DFT results

perovskite superlattice with SrTiO3 and SrHfO3 layered parallel to the (110) plane, 1 + 3 cation layers per period, relaxed at zero stress, P21 by PBEsol (remark: not checked against measurements) => wavenumber of the lowest-lying optic mode at the Brillouin-zone centre (80-atom cell, no LO–TO splitting) 68 cm^-1, maximum optical phonon frequency at Γ (80-atom cell, LO–TO splitting neglected) 818 cm^-1
Mg-substituted rocksalt SrO (2 Mg_Sr per 16-f.u. cell), one SQS supercell relaxed to zero stress, Cm symmetry by PBEsol (remark: not checked against measurements) => wavenumber of the lowest-lying optic mode at the Brillouin-zone centre (32-atom cell, no LO–TO splitting) 42 cm^-1, maximum optical phonon frequency at Γ (32-atom cell, LO–TO splitting neglected) 453 cm^-1